crystal & symmetry & system & functional & remark & result \\
\hline
monoclinic HfO2 & P2_1/c, #14 & Cu–Lu complex (Cu_i–Lu_Hf), most favourable atomic arrangement for each defect charge & DD-r2SCAN & the supercell may bias an open shell's anisotropy; not checked against measurements & linear strain dependence of the formation energy under in-plane biaxial tension on (001), defect charge +1, Fermi level pinned at the valence band edge -212 meV/%; strain coefficient of the formation energy for uniaxial stress along [100], tension positive, charge state q = +1, EF = VBM -101 meV/% \\
α-quartz SiO2 & - & Mg–C complex (MgSi–CO), most favourable atomic arrangement for each defect charge & r2SCAN meta-GGA & the supercell may bias an open shell's anisotropy; depends on the cell's size; not checked against measurements & linear strain dependence of the formation energy under in-plane biaxial tension on (001), defect charge -1, Fermi level pinned at the valence band edge 43 meV/%; dE_f/dε for uniaxial stress ∥ [100] (ε > 0 in tension, q = -1, EF = E_VBM, min. over orientations) -75 meV/%; max ∂E_form/∂ε for [100] uniaxial stress, tension positive, maximum taken over orientations, charge state q = -1, εF = VBM 95 meV/% \\
beta-Ga2O3 & C2/m & Li on Ga's site next to Ti on Ga's site, in its lowest form at each charge & r2SCAN meta-GGA & the supercell may bias an open shell's anisotropy; not checked against measurements & biaxial strain coefficient of the formation energy, (001) plane, tensile strain positive, charge state q = 0 -72 meV/%; strain coefficient of the formation energy for uniaxial stress along [100], tension positive, charge state q = 0 -46 meV/% \\
periclase (MgO) & - & vacancy–Ti complex (VO–TiMg), most favourable atomic arrangement for each defect charge & HSE06 hybrid DFT & the supercell may bias an open shell's anisotropy; not checked against measurements & minimum dE_f/dε over defect orientations for biaxial tensile strain in the (001) plane, q = -1, EF at the VBM -176 meV/%; maximum dE_f/dε over defect orientations for biaxial tensile strain in the (001) plane, q = -1, EF at the VBM -88 meV/%; dE_f/dε for uniaxial stress ∥ [110] (ε > 0 in tension, q = -1, EF = E_VBM, min. over orientations) -84 meV/%; max ∂E_form/∂ε for [110] uniaxial stress, tension positive, maximum taken over orientations, charge state q = -1, εF = VBM -42 meV/% \\